DFT results

We ran DFT (PBEsol) on tellurium incorporated on the selenium sublattice in Sc2Se (P-3m1) (1/9 substitution) and found that its ΔE_sub is 1.51 eV. We ran HSE06 hybrid DFT on the (110) surface of Nb5Mo3 (P4/mmm) (6.8 Å film) (remark: doubtful) and found that its electronic density of states near the Fermi level (within about 0.2 eV) is 0.760 states/eV per atom. We ran HSE12s+SOC on the (010) surface of ZnBi2O4 (C2/m) (3.4 Å thick film) and found that its ionization energy is 6.75 eV. When Sc4Pd2HgIn (C2/m) is calculated with SOGGA, the atomic volume is 19.3 Å³/atom. We ran DFT-LDA on Y2NiGe (P21/m) (remark: doubtful: it includes the strain energy of another functional's geometry) and found that its E_f is -0.66 eV per atom. When BaIrRhP2 (I-4m2) is calculated with BLYP, the electronic density of states near the Fermi level (within about 0.2 eV) is 0.564 states/eV per atom. We ran HSE06 hybrid DFT on Cs2Cu2CrTe4 (C2/m) and found that its calculated Eg is 0.00 eV. When Sr3AsSb (Pmmn) is calculated with PBEsol+D3, the average electron effective mass is 0.42 mₑ. We ran HSE06 hybrid DFT on the (11-20) surface of BaPdZnAl (R3m) (4.4 Å film) and found that its calculated Eg is 0.00 eV. When In3Au (Fm-3m) is calculated with r2SCAN meta-GGA, the mass density is 9.518 g cm⁻³, the average nearest-neighbor distance ⟨dNN⟩ is 3.130 Å, the unit-cell parameter a is 7.229 Å, the average distance d_avg from Au to the 8 nearest atoms is 3.130 Å and the average distance d_avg from In to the 8 nearest atoms is 3.130 Å. When a neutral Pd-on-S antisite in PdPt3S4 (P42/m) (32-atom cell, from the pure elements) is calculated with optB88-vdW, the formation energy is 2.99 eV. We ran r2SCAN meta-GGA on tantalum incorporated on the nickel sublattice in CaF2-type NiSi2 (1/8 substitution) and found that its ΔE_sub is 3.10 eV.